Computed values

At the PBE0-D3(BJ)//ωB97X-D3(BJ) level, the gas-phase protolysis ZrF4 + CH3CH(CH3)OH → Zr(CH3CH(CH3)O)F3 + HF (remark: the same calculation in ωB97M-V missed its lab check on transition metals' reaction enthalpies) shows a reaction enthalpy at 298 K of 23.6 kJ/mol.

At the PBEsol ΔSCF on r2SCAN+rVV10 geometries level, a surface Zr atom (bonded to 6 O, and to Cl of the adsorbate; 1.3 Å below the adsorbate-free surface's top heavy atom; one of 2 alike) beside reacted SiH3Cl (split into SiH3 (on O) and Cl (on Zr)) on pristine ($\bar{1}$11) facet of m-ZrO$_2$ (θ = 0.75 nm⁻²) (remark: its lab check passed, but had no case like this; other products may be lower; less sure for a transition metal in a compound) shows a core-level Zr 3d5/2 binding-energy shift (relative to the substrate's own line) of 0.05 eV.

At the r²SCAN level, a Ga atom (bonded to 4 O; to 5 O without the defect; 2.70 Å from the defect) at an O vacancy with one H 2.8 Å away (charge -1; as H on metal; the missing O was bonded to 1 In, 1 Ga and 2 Zn; the metals nearest to the vacant site are Ga at 1.5 Å, In at 1.8 Å, Zn at 2.7 Å, Zn at 2.9 Å and Zn at 3.0 Å) in amorphous In-Ga-Zn oxide (In:Ga:Zn = 3:1:2) (remark: such values missed their lab check; a learned potential made the glass; it may ionize in a larger cell; metals trap two of the electrons, and in HSE06 such forms are almost never as stable as charge +1) shows a quadrupole coupling C_Q of ⁷¹Ga of 20.6 MHz and a field-gradient asymmetry η of 0.34.

At the harmonic transition-state theory on r2SCAN+rVV10//rev-vdW-DF2 level, the reaction Al(CH3CH(CH2)CH3)Br2* → AlBr2* + CH3CH(CH2)CH3* on Al-terminated D023-ZrAl3(110) (remark: the same calculation in rev-vdW-DF2 missed its lab check on barriers) shows a log10 of the forward rate constant in s⁻¹ (200 °C) of 8.5, a log10 of the forward rate constant in s⁻¹ (300 °C) of 9.1, a log10 of the forward rate constant in s⁻¹ (400 °C) of 9.6, a log10 of the backward rate constant in s⁻¹ (300 °C, per site at unit coverages) of 10.9 and a log10 of the reaction probability per collision from the gas (300 °C) of 0.0.